First-principles data

When V₂TaCN₂ (Cm) is calculated with PBEsol, the lowest optical phonon frequency at Γ (imaginary shown as negative) is 215.9 cm⁻¹, the electron-phonon coupling strength λ is 0.375 and the mean free path of electrons at 300 K is 3.800 nm. We ran LDA on MoSn3S7Se (P3m1) and found that its average DOS within approximately ±0.4 eV of the Fermi level is 0.265 states/eV per atom.